PBEsol run on Pb2ZrSnO6 [Pmm2] finished: cell volume per atom = 14.0 Å^3/atom